a-InGaZnO4 obtained at a quenching rate of 3 K ps⁻¹, Zn atom (bonded to 4 O; to 5 O without the defect; 2.55 Å from the defect) at an O vacancy holding two H (charge +2; as one H on metal and a hydroxyl; the missing O was bonded to 3 In and 1 Zn; nearest metals In at 2.1 Å, In at 2.1 Å, In at 2.6 Å, Zn at 2.7 Å and Ga at 3.2 Å); LAK on r2SCAN geometries (remark: such values missed their lab check; a learned potential made the glass); C_Q (e²qQ/h) of ⁶⁷Zn: 26.4 MHz
α-cristobalite SiO2(101) slab terminated by 4.9 single Si–OH groups per nm² of surface, etch step (*O)3SiCl + HF(g) + H2O(g) → (*O)3SiF + HCl(g) + H2O(g) (HF replacing Cl, with H2O as the proton's relay), simulation box with 1.63 nm² in-plane area; r2SCAN+rVV10; slab HOMO energy vs. vacuum before the reaction step: -8.23 eV; position of the slab's lowest empty level prior to reaction, with the vacuum level set to zero: -1.58 eV; top of the slab's occupied states relative to vacuum at the end of the step, with any evolved gas removed: -8.20 eV; E_LUMO − E_vac of the slab (after the step, any gaseous product desorbed): -1.60 eV
neutral Ne atom interacting with a neutral Se atom in vacuum, lowest state found, V(r)/(Z_1Z_2e²/4πε_0r); scalar-relativistic r2SCAN (remark: not checked against measurements); screening function χ at an internuclear separation of 0.45 Å: 0.0863; screening function χ at an internuclear separation of 0.5 Å: 0.0711; screening function χ at an internuclear separation of 0.6 Å: 0.0500; screening function χ at an internuclear separation of 0.7 Å: 0.0349; screening function χ at an internuclear separation of 0.8 Å: 0.0235; screening function χ at an internuclear separation of 0.9 Å: 0.0157
silicon dangling bond back-bonded to three nitrogen atoms near the interface of Si3N4 on polar GaN faces, 1.0 Å into the amorphous Si3N4 from interface 2, the N face, (000-1), of GaN against Si3N4, total charge 0, reaction: Si• + H2 → Si-H + H; r2SCAN meta-GGA (remark: one path at one site in one model; the products have a lower arrangement; not checked against measurements); ETS − EFS: 0.13 eV; energy difference between final and initial states, E_f − Ei: 0.43 eV
gaseous tris(N,N'-diisopropylformamidinato)yttrium (Y(iPr-fmd)3), C atom (bonded to 3 H and C; one of 12 alike), isolated molecule; PBEsol ΔSCF on r2SCAN+rVV10 geometries (remark: its lab check passed, but lacked some of these elements); C 1s binding energy (referenced to the vacuum level, calibrated to one measured line): 289.90 eV; carbon 1s core-electron binding energy shift (ΔCEBE) from C bonded to 4 H in gaseous CH4: -0.94 eV
reaction of adsorbed IrH with adsorbed H to give adsorbed Ir and adsorbed H2 on Al/Ir-terminated IrAl(110); harmonic transition-state theory on rev-vdW-DF2 (remark: this method missed its lab check on barriers; no saddle was found on the path); lg(kf/s⁻¹) at 200 °C, site-normalised, unit coverages: 3.9; lg(kf/s⁻¹) at 300 °C, site-normalised, unit coverages: 6.1; lg(kf/s⁻¹) at 400 °C, site-normalised, unit coverages: 7.6; log₁₀(k_−1/s⁻¹), reverse step, per site with θ = 1 for each reacting adsorbate, T = 300 °C: 13.1
fcc Cu(111) / Ti-terminated C49 TiSi2(010) junction, stacking listed from the bottom, 16:7 coincidence supercell, up to 0.5% strain, close-packed rows aligned; r2SCAN meta-GGA (remark: an idealized interface); net Bader charge per unit area of the lower Cu: -2.6 e/nm²; net charge per unit area of the upper TiSi2 from Bader analysis: 2.6 e/nm²
ordered In0.75Al0.25As in P-43m, cobalt substitutional on indium, ordered alloy; r2SCAN+rVV10; unpaired-electron count n_unp at a net charge of -1: 3; Co local moment for q = -1 (PAW sphere): 2.25 μ_B